Computed values

| compound | symmetry | case | method | calculated band gap [eV] |
|---|---|---|---|---|
| ordered Sc$_{0.25}$In$_{0.25}$Al$_{0.5}$N | R$\bar{3}$m, No. 166 | at 10 GPa | DD-RSH-CAM | 3.09 |
| Si$_2$TaW | Pm, No. 6 | same cell size and shape as TaWAl$_2$ | HSE06 | 0.00 |